First-principles data

| Compound | Space group | Functional | K_0 [GPa] |
|---|---|---|---|
| orthorhombic Ca2NiCoN2 | Pmmm | GGA-PBEsol | 117 |
| tetragonal NiPt2Zn | P4/mmm | r²SCAN | 213 |
| monoclinic Ti2VO5 | C2/c | r2SCAN+U | 189 |
| monoclinic PdRuO2 | P2_1/m | r²SCAN | 185 |
| Tc2ZnSi3 | P4mm | r²SCAN | 213 |
| cubic TiMoRe2 | Fm-3m | r²SCAN | 291 |
| monoclinic Mn2O(PO4) | C2/c | r²SCAN | 142 |
| Ba2Zn11Mn2As2Te6Se6 | P-4m2 | r2SCAN+rVV10 | 56 |
| theta-CuGa2 | - | r²SCAN | 96 |
| orthorhombic SbTeBr | Pnma | r2SCAN+rVV10 | 21 |
| hexagonal Fe3Te | P6_3/mmc | r²SCAN | 73 |
| orthorhombic V3C2 | Cmcm | r²SCAN | 288 |